DFT results

Be₂Zn₂S₃Te (Amm2, #38), at 4 GPa / hybrid DFT (HSE06) / calculated band-gap energy: 2.55 eV
MnRu₂Ga (R3̄m, #166) / DFT (r2SCAN) / volume: 13.2 Å³/atom
Cs3BrI2 (P-3m1) / hybrid DFT (HSE06) / calculated band-gap energy: 4.86 eV
InAl₂NP₂ (P3m1, #156), at 16 GPa / DFT (r2SCAN) / softest optical mode frequency at q = 0 (negative if unstable): 53.12 cm-1 / mean κ_lat (T = 300 K): 32.19 W/(m·K) / κ_lat ⊥ c at 300 K: 38.07 W/(m·K) / lattice thermal conductivity in the c direction at 300 K: 20.41 W/(m·K) / average lattice thermal conductivity of the isotopically pure crystal at 300 K: 32.24 W/(m·K)
VPt (P4/mmm), +4.5% biaxial strain in the (100) plane, other dimensions held / DFT (PBEsol) (remark: without LO-TO splitting) / ω_max(Γ): 160 cm-1
La₂PtAuZn₄ (Amm2, #38) / DFT (r2SCAN) / lattice parameter a: 7.065 Å / cell parameter along the b axis: 4.539 Å / lattice constant c: 10.06 Å / mass density: 9.588 g/cm3 / average nearest-neighbor distance: 2.740 Å
Ba₂AgAuO₄ (C2/m, #12), +2.25% shear strain between [100] and [001] / hybrid DFT (HSE06) / calculated minimum direct band gap: 2.308 eV / strain energy: 0.932 meV atom⁻¹ / shear component of the stress tensor: 0.734 GPa
IrBiS (P213) / SCAN / volume: 19.3 Å³/atom